Calculated properties

bare cubic TaN(100), distorted, surface Ta atom (bonded to 5 N, and to C of the adsorbate; 0.5 Å below the adsorbate-free surface's top heavy atom) beside reacted acetic acid (split into C2H3O (on Ta) and OH (on Ta)), coverage 0.65 per nm²
functional: r2SCAN+rVV10
remark: the thin slab distorts; the surface is metastable, as it has a lower form; other products may be lower
shortest Ta–N bond: 2.22 Å
largest bond length d(Ta–N): 2.36 Å
substrate–adsorbate bond distance d(Ta–C): 2.20 Å